First-principles data

HfTaSe [P4/nmm] was studied in r2SCAN+rVV10, where its DOS at EF with SOC equals 0.62 per eV per atom.
Within HSE, La3OsCl3 [P21/m] is found to have a computed direct gap Eg^dir of 0.21 eV, a computed electronic band gap Eg with SOC included of 0.09 eV and a computed minimum vertical band gap in the presence of SOC of 0.21 eV.